Computed values

1. amorphous InGaZnO4 of low density (4.75 g/cm³), Zn atom (neighbours O at 1.86, 1.89 and 1.90 Å; nearest metal Ga at 2.96 Å), defect-free, quenched sample 2: HSE06 ΔSCF on r2SCAN geometries (remark: not checked against measurements; a learned potential made the glass) Zn 2p core-level shift (CLS) from the mean Zn binding energy in the pristine film 0.78 eV